According to rev-vdW-DF2, an ordered monolayer of the thiol C12H26S (R-SH → RS* + ½ H2, R = dodecyl) on adsorbate-free TiC(100) (4.29 molecules per nm², 2 per cell) (remark: this kind of calculation missed its lab check; such tilts were far too large) has a mean tilt of the tails from the surface normal of 46 degrees.